DFT results

[MACE-MPA-0 (machine-learned potential)] tetragonal BiPbMnSr (I4/mmm) (remark: not the ground state): lowest optical phonon at the zone centre (negative if imaginary) = 19.36 cm⁻¹